First-principles data

Q: What does r²SCAN give for amorphous SiO2/HfO2 with an oxide layer of 50% La and 50% Y (remark: a learned potential made the glass)?
A: The Δt (thickness added to the stack) is 2.78 Å and the energy difference ΔE per cation relative to the parent oxide crystal is -0.273 eV.

Task: estimate the r²SCAN result for the a-SiO2/a-HfO2 interface with P–Ta oxide interlayer (cation ratio 75:25) (remark: a learned potential made the glass).
Answer: Δt (thickness added to the stack) 3.77 Å and energy difference ΔE per cation relative to the parent oxide crystal -0.506 eV

Q: What does r²SCAN give for amorphous SiO2/HfO2 with an oxide layer of 75% Ti and 25% Nd (remark: a learned potential made the glass)?
A: The Δt (thickness added to the stack) is 2.51 Å and the energy difference ΔE per cation relative to the parent oxide crystal is -0.063 eV.

Task: estimate the r²SCAN result for the a-SiO2/a-HfO2 interface with Cs–Sc oxide interlayer (cation ratio 75:25) (remark: a learned potential made the glass).
Answer: Δt (thickness added to the stack) 3.47 Å and energy difference ΔE per cation relative to the parent oxide crystal -1.26 eV